{"formula": "cyclo[CCH2CH2CHCHCH2CHCH]* + * → cyclo[CCH2CH2CHCCH2CHCH]* + H* over Rh(100)", "xc": "harmonic transition-state theory on rev-vdW-DF2", "remark": "this method missed its lab check on barriers", "log10(k1/s⁻¹), forward step, T = 200 °C": 11.1, "log10(k1/s⁻¹), forward step, T = 300 °C": 11.5, "log10(k1/s⁻¹), forward step, T = 400 °C": 11.7, "300 °C reverse rate constant per site at unit coverages, log10(k/s⁻¹)": 8.2}
{"formula": "the reaction HCOOH* → COOH* + H* on Mo(110) precovered with 10.7 CO per nm²", "case": "1.12 nm² cell", "xc": "harmonic transition-state theory on r²SCAN+rVV10//rev-vdW-DF2", "remark": "the same calculation in rev-vdW-DF2 missed its lab check on clean surfaces' barriers; the barrier may be too high, as the path starts above the reactants' lowest state", "log10(k1/s⁻¹), forward step, T = 200 °C": 5.4, "log10(k1/s⁻¹), forward step, T = 300 °C": 6.8, "log10(k1/s⁻¹), forward step, T = 400 °C": 7.8, "300 °C reverse rate constant per site at unit coverages, log10(k/s⁻¹)": 0.3}
{"formula": "the reaction Ir(C2H4)2(Cp)* → Ir(C2H4)2* + (Cp)* on Ir(111) precovered with 1.2 (Cp) per nm²", "case": "1.61 nm² cell", "xc": "harmonic transition-state theory on rev-vdW-DF2", "remark": "this method missed its lab check on clean surfaces' barriers; DFT didn't follow the whole path; may be too fast, as any rise to the separated fragments isn't counted", "log10(k1/s⁻¹), forward step, T = 200 °C": 3.0, "log10(k1/s⁻¹), forward step, T = 300 °C": 4.5, "log10(k1/s⁻¹), forward step, T = 400 °C": 5.6}
{"formula": "the reaction Ru(tmm)(CO)3* + O* → Ru(CO)3* + CH2C(CH2)CH2O* on Ru(10-11)", "case": "tmm: trimethylenemethane", "xc": "harmonic transition-state theory on optB88-vdW//rev-vdW-DF2", "remark": "the same calculation in rev-vdW-DF2 missed its lab check on barriers; only an estimate, as no saddle converged", "200 °C forward rate constant per site at unit coverages, log10(k/s⁻¹)": -4.2, "300 °C forward rate constant per site at unit coverages, log10(k/s⁻¹)": -1.2, "400 °C forward rate constant per site at unit coverages, log10(k/s⁻¹)": 0.9}
{"formula": "reaction NiCp(NO)* → Ni(Cp)* + NO* on Ni/Si-terminated NiSi(111) precovered with 2.6 Si per nm²", "case": "1.16 nm² of surface per periodic cell", "xc": "harmonic transition-state theory on r²SCAN+rVV10//rev-vdW-DF2", "remark": "the same calculation in rev-vdW-DF2 missed its lab check on clean surfaces' barriers; an adsorbed state may be short-lived; may be too fast, as any rise to the separated fragments isn't counted", "log10(k1/s⁻¹), forward step, T = 200 °C": 10.7, "log10(k1/s⁻¹), forward step, T = 300 °C": 11.1, "log10(k1/s⁻¹), forward step, T = 400 °C": 11.3}
{"formula": "reaction Al(CH3)3* → Al(CH3)2* + CH3* on Al-terminated θ-CuAl2(001) precovered with 2.2 Me-amd per nm²", "case": "1.83 nm² cell, Me-amd: N,N'-dimethylacetamidinate", "xc": "harmonic transition-state theory on RPBE//rev-vdW-DF2", "remark": "the layer has a lower arrangement that the search missed; the reactant is unbound in this method, so this means little", "log10(k1/s⁻¹), forward step, T = 200 °C": 6.6, "log10(k1/s⁻¹), forward step, T = 300 °C": 7.4, "log10(k1/s⁻¹), forward step, T = 400 °C": 8.0}
{"formula": "surface reaction SiH2Cl2* → SiHCl2* + H* on the (100) face of δ-Ni2Si (lattice axes ordered b < a < c) with Ni termination and 22.9 preadsorbed Ni per nm²", "case": "1.05 nm² of surface per periodic cell", "xc": "harmonic transition-state theory on optB88-vdW//rev-vdW-DF2", "remark": "the same calculation in rev-vdW-DF2 missed its lab check on clean surfaces' barriers; an adsorbed state may be short-lived; it may split as it lands; the saddle is mainly another motion than the bond's breaking", "log10(k1/s⁻¹), forward step, T = 200 °C": 12.0, "log10(k1/s⁻¹), forward step, T = 300 °C": 12.1, "log10(k1/s⁻¹), forward step, T = 400 °C": 12.1}
{"formula": "F transfer from adsorbed SiF3 to the Mo/Si-terminated tetragonal MoSi2(110) surface to give SiF2* and F*", "xc": "harmonic transition-state theory on optB88-vdW//rev-vdW-DF2", "remark": "the same calculation in rev-vdW-DF2 missed its lab check on barriers", "log10(k1/s⁻¹), forward step, T = 200 °C": 5.2, "log10(k1/s⁻¹), forward step, T = 300 °C": 6.6, "log10(k1/s⁻¹), forward step, T = 400 °C": 7.5, "300 °C reverse rate constant per site at unit coverages, log10(k/s⁻¹)": 11.7}
{"formula": "reaction Co(acac)2* → Co(acac)* + acac* on Si-terminated CoSi2(111) precovered with 5.4 Cl per nm²", "case": "1.49 nm² cell, acac: acetylacetonate", "xc": "harmonic transition-state theory on r²SCAN+rVV10//rev-vdW-DF2", "remark": "the same calculation in rev-vdW-DF2 missed its lab check on clean surfaces' barriers; a lower path may have been missed; DFT didn't follow the whole path; may be too fast, as any rise to the separated fragments isn't counted; may be bound too weakly, as this method favours another spin", "log10(k1/s⁻¹), forward step, T = 200 °C": 13.0, "log10(k1/s⁻¹), forward step, T = 300 °C": 13.1, "log10(k1/s⁻¹), forward step, T = 400 °C": 13.1, "log10 of the reactive sticking coefficient at 300 °C, neglecting site blocking by the layer": 0.0}
{"formula": "reaction Hf(HBr)N* → HfN* + HBr* on Hf/N-terminated HfN(100)", "xc": "harmonic transition-state theory on RPBE//rev-vdW-DF2", "remark": "freeing the products takes more than this barrier; a reactant or product has no intact minimum; further bonds break past the saddle", "log10(k1/s⁻¹), forward step, T = 200 °C": 10.2, "log10(k1/s⁻¹), forward step, T = 300 °C": 10.6, "log10(k1/s⁻¹), forward step, T = 400 °C": 10.9}
{"formula": "reaction Ti(N(CH3)2)3(Cp)* → Ti(cyclo[CCHCHCHCH])(N(CH3)2)3* + H* on Si-terminated C54-TiSi2(111) precovered with 4.4 I per nm²", "case": "1.82 nm² of surface per periodic cell", "xc": "harmonic transition-state theory on r²SCAN+rVV10//rev-vdW-DF2", "remark": "the same calculation in rev-vdW-DF2 missed its lab check on clean surfaces' barriers; the layer rearranges into a higher form than its reference, and a lower one may exist; may be too fast, as any rise to the separated fragments isn't counted", "log10(k1/s⁻¹), forward step, T = 200 °C": -0.4, "log10(k1/s⁻¹), forward step, T = 300 °C": 1.5, "log10(k1/s⁻¹), forward step, T = 400 °C": 2.9, "log10 of the reactive sticking coefficient at 300 °C, neglecting site blocking by the layer": -11.8}
{"formula": "SiHCl3(ads) → SiHCl2(ads) + Cl(ads) on WSi2(112) (tetragonal, Si termination, O precoverage 12.9 nm⁻²)", "case": "1.24 nm² of surface per periodic cell", "xc": "harmonic transition-state theory on r²SCAN+rVV10//rev-vdW-DF2", "remark": "the same calculation in rev-vdW-DF2 missed its lab check on clean surfaces' barriers; the surface itself rearranges; may include a further rebuilding of the surface; the barrier may be too low, as DFT didn't follow the whole path", "log10(k1/s⁻¹), forward step, T = 200 °C": -2.8, "log10(k1/s⁻¹), forward step, T = 300 °C": -0.2, "log10(k1/s⁻¹), forward step, T = 400 °C": 1.7, "300 °C reverse rate constant per site at unit coverages, log10(k/s⁻¹)": -3.6, "log10 of the reactive sticking coefficient at 300 °C, neglecting site blocking by the layer": -11.9}